We ran PBE on the (11-20) surface of EuGe2 in P6/mmm (6.6 Å film) and found that its largest atomic spin magnetic moment is 6.580 μB. We ran r2SCAN on a (1 0 0)-oriented surface of RhCo in Pmmn, orthorhombic (6.5 Å thick layer) (remark: doubtful) and found that its work function is 4.41 eV. We ran LDA on a sheet of In3GaS4 in Cm (1 layer) (remark: doubtful) and found that its E<sub>vac</sub> − E<sub>VBM</sub> is 6.49 eV. We ran PBEsol on the (100) surface of Cu2Sb-type MnAlGe in P4/nmm (3.8 Å film) and found that its mean density of states in a window of roughly ±0.2 eV centred on E<sub>F</sub> is 0.807 states/eV per atom, its electron spin polarization in an energy window around E<sub>F</sub> is -35.96 % and its largest atomic spin magnetic moment is 2.787 μB. We ran PBE on B substituting for C in Hf4C3N in Pm-3m (1 in 12) and found that its mean density of states in a window of roughly ±0.4 eV centred on E<sub>F</sub> is 0.191 states/eV per atom. We ran PBE0 on Zn<sub>In</sub> in ScInSi<sub>2</sub>O<sub>7</sub> in C2, monoclinic (sublattice concentration 1/4) and found that its calculated largest energy gap near the Fermi level is 5.100 eV, its calculated gap between the highest occupied and lowest unoccupied levels is 0.892 eV, its net μ<sub>spin</sub> per cell is 1 μB and its largest atomic spin magnetic moment is 0.220 μB. We ran PBE+D3(BJ) on a 2D form of GeCrTe<sub>3</sub> in R-3, rhombohedral (2L) and found that its cleavage energy is 0.45 J/m2. When a (10-11)-oriented surface of ilmenite-type NiTiO<sub>3</sub> (8.4 Å thick layer) is calculated with PBEsol+U, the largest atomic spin magnetic moment is 1.656 μB. We ran PBE on WHfO<sub>4</sub> in Cmmm, orthorhombic and found that its a-axis length is 6.819 angstrom, its b-axis lattice constant is 6.995 angstrom and its lattice parameter c is 3.063 angstrom. We ran r2SCAN on Pt<sub>Pd</sub> (11-fold site) in Pd<sub>5</sub>CdSe in P4/mmm, tetragonal (5% Pt-doped) and found that its a-axis length is 4.032 angstrom, its lattice parameter c is 7.096 angstrom, its avg. dopant–NN distance (11 neighbors) is 2.809 angstrom and its relative variation of the volume per atom is 0.048 %. We ran PBE on a (11-20)-oriented surface of hexagonal antiperovskite Ba<sub>3</sub>NSb (15.2 Å thick layer) and found that its E<sub>surf</sub> is 0.44 J/m2. We ran PBE on neutral Li<sub>i</sub> in MgO in R-3m, rhombohedral (32-atom simulation cell, -2.4% equibiaxial strain parallel to (111)) (remark: doubtful) and found that its net μ<sub>spin</sub> per cell is 0.122 μB and its largest atomic spin magnetic moment is 0.002 μB. When a (1 0 0)-oriented surface of Hg<sub>2</sub>ZnSeTe<sub>2</sub> in Imm2, orthorhombic (4.4 Å thick layer) is calculated with HSEsol, the E<sub>vac</sub> − E<sub>VBM</sub> is 5.61 eV. We ran PET-OMat-S (machine-learned potential) on a neutral Ge vacancy (next to 6 Co and 3 Ti) in Ti3Co3Ge2Si in P3 (27-atom cell, from the pure elements) and found that its energy of formation is 2.46 eV. When HfSnS<sub>4</sub> in C2/m, monoclinic is calculated with PBE, the mean density of states in a window of roughly ±0.2 eV centred on E<sub>F</sub> is 0.083 states/eV per atom. When ZrAsBr in P3m1 is calculated with PBE+D3(BJ), the Voigt–Reuss–Hill shear modulus is 21.43 GPa, the Young's modulus (Voigt–Reuss–Hill average) is 52.44 GPa, the C<sub>11</sub> is 92.54 GPa, the C<sub>12</sub> is 19.76 GPa and the C<sub>13</sub> is 9.36 GPa.